Computed values

WC run on L10 NiCu in P4/mmm, (110) surface, 14.0 Å film finished: work function Φ = 4.9 eV
r²SCAN run on orthorhombic copper germanium selenide in Imm2, (010) surface, film thickness 5.9 Å finished: work function Φ = 5.0 eV